Computed values

Within vdW-DF-C09, AlGaN$_3$Sc (P3m1, #156) (biaxially strained by -0.75% in the (0001) plane) is found to have an E(ε) − E(0) of 1.912 meV per atom and a mean in-plane normal stress in the tension-positive convention of -4.301 GPa.

Within DFT (r2SCAN), rutile stannic oxide (under uniaxial strain of -2% in the [001] direction) is found to have an E(ε) − E(0) of 5.407 meV per atom and a uniaxial stress (tension positive) of -6.995 GPa.